Calculated properties

Formula & Case & Theory & Remark & Migration barrier of the pair of substitutional Ag and a vacancy on Rh sites (along [-101]) [eV] & Migration barrier of the pair of substitutional Ag and a vacancy on Rh sites (along [1-21]) [eV] \\
\hline
Ag transport along the coincidence interface of Rh(111) with α-Al$_{2}$O$_{3}$(0001), Al-terminated & 3:1 coincidence cell, rotation angle 30°, Al$_{2}$O$_{3}$ strained by -2.2% and -2.2% & DFT-r2SCAN & this method missed its lab check; an idealized interface; the cell's two interfaces act on each other across the thin layer & 1.74 & 1.74 \\